At the r2SCAN level, InBiTeSe (R3m) (periodic 1/1 multilayer) shows an atomic volume of 31 Å³/atom.